{"compound": "freestanding ZrO₂ membrane with (100) faces and 10 cation layers, derived from the tetragonal P42/nmc polymorph", "system": "indices in the a, b, c = 3.6, 3.6, 5.2 Å setting, adsorbate-free", "method": "LDA on r2SCAN+rVV10 geometries", "remark": "not checked against measurements; it may have no barrier to the lower form; only metastable", "surface energy (mean of both faces) [J/m2]": 1.79, "energy relative to the bulk monoclinic (P21/c) phase [meV per cation]": 473.7, "magnitude of the difference between its faces' vacuum levels [eV]": 0.00}
{"compound": "free-standing Hf₀.₅Zr₀.₅O₂ slab (parent phase: monoclinic P21/c, orientation: (101), cation layers: 8)", "system": "alternating Hf/Zr atomic layers, clean surfaces", "method": "PBEsol on r2SCAN+rVV10 geometries", "remark": "not checked against measurements", "surface energy (mean of both faces) [J/m2]": 1.68, "energy relative to the bulk monoclinic (P21/c) phase [meV per cation]": 537.7, "magnitude of the difference between its faces' vacuum levels [eV]": 0.01}
{"compound": "a free-standing (101) film of 12 cation layers cut from polar orthorhombic (Pca21) HfO2", "system": "polar axis c, with 1 × (OH⁻ added on the positive face and H⁺ added on the negative face) per 36 Å² cell", "method": "LDA on r2SCAN+rVV10 geometries", "remark": "not checked against measurements", "surface energy (mean of both faces, relative to the crystal and free H2O at 0 K) [J/m2]": 1.41, "energy relative to the bulk monoclinic (P21/c) phase and free H2O at 0 K [meV per cation]": 315.5, "energy of the crystal that it was cut from relative to the bulk monoclinic (P21/c) phase [meV per cation]": 48.6, "energy change from the bare film (per pair of charges put on the faces, taking up H2O, negative if favorable) [eV]": -4.325}